Relaxed structures from a DFT study of cleavage through a sheet of Ta on Rh sites in the (111) plane of Rh (Fm-3m); 4.0 Ta per nm² or 1 per 4 primitive cells of the plane, neutral cell, cut between atomic planes 2.19 Å apart

They can include metastable forms, forms that only their symmetry keeps from distorting, and reference structures, such as a clean host or a free molecule. Many lattices were held, and may come from another functional. Learned potentials proposed many of the starting structures, and made any amorphous part.

A slab (27 Rh and 1 Ta atoms), relaxed in r2SCAN with the first 4 atoms held:
28
Lattice="5.3743 0 0 2.6871 4.6543 0 0 0 25.7" pbc="T T F"
Rh 1.344 0.775 12.832
Rh 4.031 0.775 12.832
Rh 2.687 3.102 12.832
Rh 5.375 3.102 12.832
Rh 1.344 0.775 6.287
Rh 4.031 0.774 6.299
Rh 2.686 3.103 6.299
Rh 5.376 3.103 6.299
Rh 2.688 1.551 8.442
Rh 5.374 1.551 8.442
Rh 4.031 3.877 8.442
Rh 6.718 3.878 8.447
Rh 0.001 0 10.618
Rh 2.687 0 10.618
Rh 1.344 2.326 10.618
Rh 4.031 2.327 10.63
Rh 6.718 3.878 14.972
Rh 2.689 1.552 15.054
Rh 5.373 1.552 15.054
Rh 4.031 3.876 15.054
Rh 0.007 0.003 17.251
Rh 2.681 0.003 17.251
Rh 1.344 2.319 17.251
Rh 4.031 2.327 17.272
Ta 1.344 0.775 19.373
Rh 4.031 0.792 19.422
Rh 2.702 3.094 19.422
Rh 5.36 3.094 19.422

A periodic cell of the crystal with a sheet of the guest (Rh27Ta), relaxed in r2SCAN:
{"group": "R-3m", "cell": {"a": 5.374, "c": 46.358}, "sites": [["Rh", "6c", 0, 0, 0.143], ["Rh", "6c", 0, 0, 0.2857], ["Rh", "6c", 0, 0, 0.43], ["Rh", "9e", 0, 0.5, 0], ["Rh", "18h", 0.0002, 0.5001, 0.4286], ["Rh", "18h", 0.0002, 0.5001, 0.2857], ["Rh", "18h", 0.0005, 0.5003, 0.857], ["Ta", "3a", 0, 0, 0]]}
